First-principles data

[DFT-PBEsol] LiGe2 [R-3m] (remark: doubtful): lattice parameter c = 13.05 angstrom
[MS2] TiTe3Se [Ama2], on the lattice of HfTe3Se: density of states within about 0.2 eV of the Fermi energy = 0.225 states/eV per atom
[PET-OMat-S (machine-learned potential)] Ni6CuAu [P2/m]: mean atomic volume = 11.9 A^3/atom
[WC] Sn2TaHf3 [P-3m1]: density of states within about 0.2 eV of the Fermi energy = 0.519 states/eV per atom
[DFT-PBEsol] cubic Laves phase Co2Zr, +1.5% biaxial strain in the (001) plane, other dimensions held (remark: without LO-TO splitting): highest optical phonon frequency at Γ = 290 cm^-1
[MACE-MPA-0 (machine-learned potential)] Bi6O8Te [R-3] (remark: without LO-TO splitting): highest optical phonon frequency at Γ = 513 cm^-1
[DFT-HSE06] LiAu7 [I4/mmm]: lowest Γ-point phonon frequency excluding acoustic modes (imaginary reported as negative) = 48.70 cm^-1
[HSE06+D3] GaSH [Amm2], on the lattice of GaSF: calculated VBM–CBM gap = 3.09 eV
[PET-OMat-S (machine-learned potential)] Fe2Co2Ga [R-3m]: mean atomic volume = 11.8 A^3/atom
[MACE-MPA-0 (machine-learned potential)] Sc2YO3 [P-3m1]: mean atomic volume = 12.3 A^3/atom
[WC] Pt3Fe5 [P4/mmm]: magnetic moment = 1.81 μB per atom
[DFT-r2SCAN] V7Ge [Pm-3]: density of states within about 0.2 eV of the Fermi energy = 0.873 states/eV per atom, isotropic shear modulus μ (Hill approximation) = 92.40 GPa, Young's modulus (Voigt–Reuss–Hill average) = 239.2 GPa, elastic stiffness c11 = 316.0 GPa, elastic stiffness c12 = 132.6 GPa, elastic stiffness c44 = 92.87 GPa